Computed values

* hafnium zirconium aluminum nitride (Hf2ZrAlN) in Cmc21: GGA-PBEsol bulk modulus 155 GPa
* strontium indium phosphide (SrIn2P2) in R-3m: PET-OMAD-S (machine-learned potential) bulk modulus 54 GPa
* Hf-V-Ag compound HfV2Ag2 in Cmcm: MACE-MPA-0 (machine-learned potential) bulk modulus 95 GPa
* barium silver arsenide (Ba8AgAs5) in I-4: SevenNet-l3i5 (machine-learned potential) bulk modulus 21 GPa